Formula	Space group	Functional	Result
Be2Nb3	P4/mbm	r²SCAN	G 77 GPa; E-modulus 201 GPa
Bi15GdTe15Se16S	P1	r²SCAN+rVV10	B_0 31 GPa
Hf2N2Te	P-3m1	r²SCAN	G 78 GPa; E-modulus 200 GPa
Ru3CoSc4	I4/mmm	r²SCAN	G 59 GPa; E-modulus 154 GPa
AlGa4Mg4CsTe12	P1	r²SCAN	magnetization M 0.00 Bohr magnetons per atom
rubidium tantalate (RbTaO3)	P6_3/mmc	r²SCAN	magnetization M 0.00 Bohr magnetons per atom
BiW5Ti2Cs	P4/nmm	r²SCAN+rVV10	volume per atom 22.0 A^3/atom
YGeBO5	C2/c	TASK	calculated offset of the lowest direct gap above the band gap from the TASK meta-GGA 0.18 eV
Al32Na5Ge4	P-4m2	r²SCAN+rVV10	G 32 GPa; E-modulus 80 GPa
double perovskite UMgBa2O6	-	r²SCAN	volume per atom 14.8 A^3/atom
AgCa4Te5	P3m1	r²SCAN	formation energy from the elements -1.46 eV per atom
Cr8Pb7PoO32	P1	r²SCAN	formation energy from the elements -1.72 eV per atom
AlW	P4/nmm	r²SCAN	calculated bandgap 0.00 eV
TlGa2AlAs4	I-4	r²SCAN	volume per atom 24.5 A^3/atom
Ru5Sr6O18(0001) surface	P3	r²SCAN	surface energy 0.57 J/m^2
Al4AsP3	P3m1	r²SCAN+rVV10	magnetization M 0.00 Bohr magnetons per atom